Calculated properties

aqueous B(OH)₂-OB(OH)₂ + OH⁻ reaction (B–O cleavage, B₂O₃ cluster model), microsolvated by 3 extra waters, 1 mol/L etchant, associative route
functional: LC-ωPBE-D3(BJ)/SMD//B3LYP-D4
remark: this method missed its lab check; the change with temperature is unreliable
log10 of the pseudo-first-order Eyring rate constant per bond in s⁻¹ at 80 °C and 1 mol/L etchant: 5.8